Calculated properties

Calculations on the reaction O-H* + Si(OH)(OtBu)3 → O-Si(OH)(OtBu)2* + tBuOH (Si(OH)(OtBu)3 = tris(tert-butoxy)(hydroxy)silane) on methylated amorphous SiO2 (a model of SiOCH), with 2.8 Si-CH3 and 1.4 OH per nm² (1.45 nm² cell, gas at 10 Pa) with transition-state theory on rev-vdW-DF2//r2SCAN+rVV10 (remark: this method missed its lab check on sticking probabilities; one patch of a glass that a learned potential made; the slab may have a lower form) yield a log10 of the net rate per site in s⁻¹, ignoring competing reactions (150 °C) of -6.5, a log10 of the net rate per site in s⁻¹, ignoring competing reactions (250 °C) of -6.1, a log10 of the net rate per site in s⁻¹, ignoring competing reactions (350 °C) of -5.8 and a log10 of the net rate per site in s⁻¹, ignoring competing reactions (450 °C) of -5.6.
Calculations on the reaction [C6H5N]H* + SiH(NMe2)3 → [C6H5N]SiH(NMe2)2* + HNMe2 (SiH(NMe2)3 = tris(dimethylamino)silane) at a full inhibitor layer of aniline (bound by aniline → C6H6N* + ½ H2; 1.9 per nm²) on bare ruthenium(0001) (surface cell area 1.57 nm², p = 10 Pa) with transition-state theory on optB88-vdW//r2SCAN+rVV10 (remark: not checked against measurements; other bonds change too; with estimated vibrations) yield a log10 of the net rate per site in s⁻¹, ignoring competing reactions (150 °C) of -7.0, a log10 of the net rate per site in s⁻¹, ignoring competing reactions (250 °C) of -6.4 and a log10 of the net rate per site in s⁻¹, ignoring competing reactions (350 °C) of -6.0.
Calculations on the reaction N-H* + Ru(EtCp)2 → N-Ru(EtCp)* + EtCpH (Ru(EtCp)2 = bis(ethylcyclopentadienyl)ruthenium) at a full inhibitor layer of butyltrihydroxysilane (bound by Si(nBu)(OH)3 + NH2* → SiC4H11O3* + NH3; 3.4 per nm²) on NH<sub>2</sub>/NH-terminated amorphous Si<sub>3</sub>N<sub>4</sub> (4.3 NH<sub>2</sub>/nm², 4.3 NH/nm²) (surface cell area 1.16 nm², p = 10 Pa) with transition-state theory on r2SCAN+rVV10 (remark: not checked against measurements; from a constrained structure, not a true saddle; its edge-sharing tetrahedra may be unusually reactive; one patch of a glass that a learned potential made; the final products' energy is unknown; the slab has a lower form; with estimated vibrations) yield a log10 of the net rate per site in s⁻¹, ignoring competing reactions (150 °C) of -65.7, a log10 of the net rate per site in s⁻¹, ignoring competing reactions (250 °C) of -53.4 and a log10 of the net rate per site in s⁻¹, ignoring competing reactions (350 °C) of -45.0.
Calculations on the reaction [C5H7O2]* + Hf(NMe2)4 → NMe2* + [C5H7O2]Hf(NMe2)3* (Hf(NMe2)4 = tetrakis(dimethylamido)hafnium) at a full inhibitor layer of acetylacetone (enol) (bound by Hacac + OH* → C5H7O2* + H2O; 3.6 per nm²), less one molecule per cell, on amorphous Al<sub>2</sub>O<sub>3</sub> surface with an OH density of 7.2 nm⁻² (surface cell area 1.11 nm², p = 10 Pa) with transition-state theory on r2SCAN+rVV10 (remark: not checked against measurements; an unconfirmed saddle; one patch of a glass that a learned potential made; the product can fall back, so it assumes a further step that takes 1 s; the slab has a lower form; with estimated vibrations) yield a log10 of the net rate per site in s⁻¹, ignoring competing reactions (150 °C) of -27.9, a log10 of the net rate per site in s⁻¹, ignoring competing reactions (250 °C) of -25.8 and a log10 of the net rate per site in s⁻¹, ignoring competing reactions (350 °C) of -24.9.